Calculated properties

## Zn2AsI in P3m1, (11-20) surface plane, 6.2 Å film
GGA-PBEsol results
E_vac − E_VBM: 5.35 eV